According to SevenNet-0 (machine-learned potential), a Hf atom occupying a Mo lattice site (HfMo) (site 3 of 5) in TaWMo14 in P4/mmm (1 in 28) has a substitution energy E_sub of -0.29 eV.
According to r²SCAN, an As atom occupying a Te lattice site (AsTe) in Fr2ZnTe2 in C2/c (1 in 12) has a substitution energy E_sub of 1.93 eV.
According to vdW-DF-cx, Se substituting for S in CdI2-type SiS2 in P-3m1 (1 in 36) (remark: doubtful: it includes the strain energy of another functional's geometry) has a substitution energy E_sub of 0.71 eV.
According to GGA-PBEsol, a Hf atom occupying a vanadium lattice site (Hf_V) in V2MoSi in P4_2/mmc (1 in 16) has a substitution energy E_sub of 0.95 eV.
According to GGA-PBEsol, Mg substituting for Sc in ScHf2Pt2 in P4/mbm (1 in 6) has a substitution energy E_sub of 0.18 eV.
At the MACE-MPA-0 (machine-learned potential) level, zinc-site boron in zinc-blende ZnS in F-43m (1 out of 27) shows a substitution energy E_sub of 2.27 eV.
At the GGA-PBEsol level, Ge substituting for Ga in NiGaF6 in R-3 (1 in 4) shows a substitution energy E_sub of -0.97 eV.
At the HSE level, a B atom occupying a Si lattice site (BSi) (site 10 of 10) in Sn2Si5 in P1 (1 in 20) (remark: doubtful) shows a substitution energy E_sub of 0.78 eV.
According to r2SCAN+SOC, an Au atom occupying a Si lattice site (AuSi) in BaSi2 in P6/mmm (1 in 24) (remark: doubtful: the cells may differ in a second way, such as a distortion that only some of them made, so their differences needn't come from the stated change) has a substitution energy E_sub of -1.76 eV.
At the MS1 level, a Se atom occupying a S lattice site (SeS) (site 3 of 4) in In5S7 in C2/m (1 in 21) (remark: doubtful: it includes the strain energy of another functional's geometry) shows a substitution energy E_sub of 0.15 eV.
At the SOGGA level, a Co atom occupying a Ni lattice site (CoNi) in ZrNi4In in F-43m (1 in 16) shows a substitution energy E_sub of 0.29 eV.
At the HSE level, a Pb atom occupying an In lattice site (PbIn) (site 3 of 3) in In4Ga3AlN8 in Cmm2 (1 in 8) (remark: doubtful: it includes the strain energy of another functional's geometry) shows a substitution energy E_sub of 2.67 eV.
At the HSE level, a Tl atom occupying an In lattice site (TlIn) (site 2 of 2) in KYIn2Cl6 in R3 (1 in 6) shows a substitution energy E_sub of -0.51 eV.
At the r2SCAN+D3(BJ)-ATM level, a Hf atom occupying a Ca lattice site (HfCa) in Sr5Ca2 in C2/m (1 in 8) (remark: doubtful: it includes the strain energy of another functional's geometry) shows a substitution energy E_sub of 2.89 eV.
At the MACE-MPA-0 (machine-learned potential) level, an As atom occupying a S lattice site (AsS) (next to 3 Cr and 1 In) in A-site-ordered spinel CuInCr4S8 (1 in 16) shows a substitution energy E_sub of 1.53 eV.
According to r²SCAN, a Pd atom occupying a Pt lattice site (PdPt) in CoPt3 in Pm-3m (1 in 24) has a substitution energy E_sub of 0.15 eV.
At the GGA-PBEsol level, a Tl atom occupying an In lattice site (TlIn) (site 1 of 2) in InSnSb in R3m (1 in 8) shows a substitution energy E_sub of 0.05 eV.
According to HSE, a vanadium atom occupying an Al lattice site in ZnAl2O4 spinel (1 in 8) has a substitution energy E_sub of 1.14 eV.
At the r²SCAN level, an Ag atom occupying a Cu lattice site (AgCu) in LaCu2Al3 in P6/mmm (1 in 18) shows a substitution energy E_sub of 0.31 eV.
According to PBEsol+SOC, In substituting for Pd in PdSe2 in Pa-3 (1 in 8) (remark: doubtful) has a substitution energy E_sub of 0.49 eV.
At the SOGGA level, Sb substituting for P (site 3 of 4) in In5Ga3P4As4 in R3m (1 in 12) (remark: doubtful: it includes the strain energy of another functional's geometry) shows a substitution energy E_sub of 0.74 eV.
According to HSE, a Ti atom occupying a Bi lattice site (TiBi) in SrBiO2Br in P2_1/m (1 in 6) has a substitution energy E_sub of -3.69 eV.
At the r2SCAN+D3(BJ) level, a Sb atom occupying a Te lattice site (SbTe) in BaH2TeO2F4 in Pmn2_1 (1 in 4) (remark: doubtful: it includes the strain energy of another functional's geometry) shows a substitution energy E_sub of -0.23 eV.
According to SevenNet-0 (machine-learned potential), Se substituting for Te (site 1 of 2) in Y6PtTe3S2 in C2/m (1 in 12) has a substitution energy E_sub of -0.63 eV.
According to LDA, a Ga atom occupying a Ge lattice site (GaGe) (next to 1 S and 5 Te) in Ge6SSeTe4 in Pm (1 in 24) (remark: doubtful: it includes the strain energy of another functional's geometry) has a substitution energy E_sub of -0.14 eV.
At the r²SCAN level, a Sb atom occupying a Sn lattice site (SbSn) in Mo6SnSe8 in R-3 (1 in 4) shows a substitution energy E_sub of 0.88 eV.
At the optB88-vdW level, a P atom occupying a Ge lattice site (PGe) in La6SiGe2Se3 in P-1 (1 in 6) (remark: doubtful: it includes the strain energy of another functional's geometry) shows a substitution energy E_sub of -1.86 eV.
At the r²SCAN level, Pb substituting for Al in HfFePdAl in I-4m2 (1 in 8) shows a substitution energy E_sub of 1.53 eV.
At the r²SCAN level, Hf substituting for V (next to 3 Ge and 7 Si) in V2Mo2Ge3Si5 in Amm2 (1 in 6) shows a substitution energy E_sub of 0.45 eV.
According to PBEsol+D3(BJ), Zn substituting for Ga (site 3 of 4) in Ga4AlP2Sb3 in R3m (1 in 16) (remark: doubtful: it includes the strain energy of another functional's geometry) has a substitution energy E_sub of 0.32 eV.
According to HSE, Pb substituting for In in Zr2AgIn in I4/mmm (1 in 8) has a substitution energy E_sub of 0.02 eV.
At the r²SCAN level, a Pd atom occupying an Al lattice site (PdAl) (site 2 of 2) in D022 TiAl3 (1 in 27) shows a substitution energy E_sub of -0.12 eV.